Computed values

HSE03 predicts that Ti8Mo2NiPt (I4/mmm) (remark: doubtful: the cell and its end members may not have kept one structure) has a mixing energy relative to Ti4MoNi and Ti4MoPt in the P4/mmm structure of -6.436 meV atom⁻¹.